crystal	case	theory	remark	Δz of B from the topmost clean-surface atoms (positive outward) [Å]	shortest B–Si distance [Å]	shortest B–Pt distance [Å]	Bader effective charge of B [e]
subsurface B_i in PtSi(011) (Si termination)	axes b < a < c, 1.3 B atoms/nm², most stable site up to 2.37 Å deep	rev-vdW-DF2	a host atom moved far off its site	-1.13	2.01	2.04	-0.75